Calculated properties

Within a mean-field microkinetic model on RPBE//rev-vdW-DF2 (worse than guessing on published processes), thermal atomic layer deposition of TiSi2 from TiBr4 and then Si3H8 on the silicon-terminated C54-TiSi2(111) surface (doses: 10 Pa for 2 s then 100 Pa for 10 s, with 5 s purges) (remark: this model missed its lab check; saturation is unsure, as dense layers rebuild the surface; no growth of TiSi2; that may be false, as this functional puts deposition too far uphill) is found to have a net GPC (Si, 100 °C) of 0.00 atoms/nm², a net GPC (Ti, 100 °C) of 0.00 atoms/nm², a net GPC (Si, 200 °C) of 0.00 atoms/nm², a net GPC (Ti, 200 °C) of 0.00 atoms/nm², a net GPC (Si, 300 °C) of 0.00 atoms/nm² and a net GPC (Ti, 300 °C) of 0.00 atoms/nm².